Simulation summary

We ran scalar-relativistic Hartree-Fock on the isolated neutral Fe–Xe diatomic system (lowest potential curve found, separated-atom asymptote set to zero) (remark: not checked against measurements) and found that its interatomic potential at 0.7 Å is 674.9 eV, its interatomic potential at 0.8 Å is 424.0 eV, its interatomic potential at 0.9 Å is 271.9 eV, its interatomic potential at 1 Å is 173.1 eV, its interatomic potential at 1.1 Å is 114.1 eV and its interatomic potential at 1.2 Å is 77.19 eV.
When the isolated neutral In–Hg diatomic system (lowest potential curve found, separated-atom asymptote set to zero) is calculated with scalar-relativistic r²SCAN (remark: not checked against measurements), the interatomic potential at 1.5 Å is 40.14 eV, the interatomic potential at 1.6 Å is 26.19 eV, the interatomic potential at 1.8 Å is 11.02 eV, the interatomic potential at 2 Å is 4.413 eV, the interatomic potential at 2.2 Å is 1.544 eV and the interatomic potential at 2.4 Å is 0.328 eV.
When the isolated neutral Mo–Cs diatomic system (lowest potential curve found, separated-atom asymptote set to zero) is calculated with scalar-relativistic LDA (remark: not checked against measurements), the interatomic potential at 0.35 Å is 8703.8 eV, the interatomic potential at 0.4 Å is 5992.6 eV, the interatomic potential at 0.45 Å is 4318.0 eV, the interatomic potential at 0.5 Å is 3208.6 eV, the interatomic potential at 0.6 Å is 1835.0 eV and the interatomic potential at 0.7 Å is 1062.9 eV.
We ran scalar-relativistic Hartree-Fock on the isolated neutral H–Cr diatomic system (lowest potential curve found, separated-atom asymptote set to zero) (remark: not checked against measurements) and found that its interatomic potential at 1.2 Å is 1.310 eV and its interatomic potential at 1.3 Å is 0.198 eV.